First-principles data

Rh5AgZn6 in No. 71 was studied in r2SCAN, where its electrons per atom (filled shells, Rh 4d) equals 8.8, its band centre from the Fermi level (filled shells, Rh 4d) equals -1.94 eV, its electrons per atom (filled shells, Ag 4d) equals 9.8, its band centre from the Fermi level (filled shells, Ag 4d) equals -5.23 eV, its electrons per atom (filled shells, Zn 3d) equals 10 and its band centre from the Fermi level (filled shells, Zn 3d) equals -6.89 eV.
La4GaTeSe2 in No. 10 was studied in r²SCAN+rVV10, where its electrons per atom (filled shells, La 5d) equals 2.1, its band centre from the Fermi level (filled shells, La 5d) equals -2.63 eV, its electrons per atom (filled shells, La 4f) equals 0.2, its band centre from the Fermi level (filled shells, La 4f) equals -2.11 eV, its electrons per atom (filled shells, Ga 4s) equals 1.2 and its band centre from the Fermi level (filled shells, Ga 4s) equals -5.54 eV.
LiVHP3O10 in No. 13 was studied in r²SCAN+U, where its electrons per atom (filled shells, O 2p) equals 4.9 and its band centre from the valence band top (filled shells, O 2p) equals -4.63 eV.
Within r2SCAN, Ag2SeO4 in No. 70 is found to have an electrons per atom (filled shells, Ag 4d) of 9.9, a band centre from the valence band top (filled shells, Ag 4d) of -1.60 eV, an electrons per atom (filled shells, Se 4p) of 1.4, a band centre from the valence band top (filled shells, Se 4p) of -6.85 eV, an electrons per atom (filled shells, O 2p) of 4.9 and a band centre from the valence band top (filled shells, O 2p) of -3.93 eV.
KTl3Ce2Se6 in C2/m was studied in r²SCAN+rVV10, where its electrons per atom (filled shells, Ce 4f) equals 1.0, its band centre from the valence band top (filled shells, Ce 4f) equals -1.12 eV, its electrons per atom (filled shells, Se 4p) equals 4.5 and its band centre from the valence band top (filled shells, Se 4p) equals -1.97 eV.
Within r2SCAN, ZnSnAsP in No. 160 is found to have an electrons per atom (filled shells, Zn 3d) of 10, a band centre from the valence band top (filled shells, Zn 3d) of -6.95 eV, an electrons per atom (filled shells, Sn 5s) of 1.3, a band centre from the valence band top (filled shells, Sn 5s) of -8.41 eV, an electrons per atom (filled shells, Sn 5p) of 2.2 and an electrons per atom (filled shells, As 4s) of 1.7.
Ir2InAl in No. 123 was studied in r2SCAN, where its electrons per atom (filled shells, Ir 5d) equals 8.2, its band centre from the Fermi level (filled shells, Ir 5d) equals -2.91 eV, its electrons per atom (filled shells, In 5s) equals 0.9, its band centre from the Fermi level (filled shells, In 5s) equals -7.32 eV, its electrons per atom (filled shells, In 5p) equals 2.1 and its band centre from the Fermi level (filled shells, In 5p) equals -4.68 eV.
Within r2SCAN, Th7Pb in No. 225 is found to have an electrons per atom (filled shells, Th 6d) of 2.9, a band centre from the Fermi level (filled shells, Th 6d) of -1.54 eV, an electrons per atom (filled shells, Th 5f) of 0.5, a band centre from the Fermi level (filled shells, Th 5f) of -0.83 eV, an electrons per atom (filled shells, Pb 6s) of 1.4 and a band centre from the Fermi level (filled shells, Pb 6s) of -8.64 eV.